Calculated properties

With r2SCAN, we obtain for a Ga atom (bonded to 4 O; 3.98 Å from the defect) at an O vacancy (charge 0; the missing O was bonded to 1 In, 1 Ga and 2 Zn; nearest metals In at 1.7 Å, Ga at 1.7 Å, Zn at 2.4 Å, Zn at 2.8 Å and In at 3.6 Å) in amorphous-phase InGaZnO₄ (remark: such values missed their lab check; a learned potential made the glass) a quadrupole coupling C_Q of ⁷¹Ga of 15.0 MHz and a field-gradient asymmetry η of 0.80.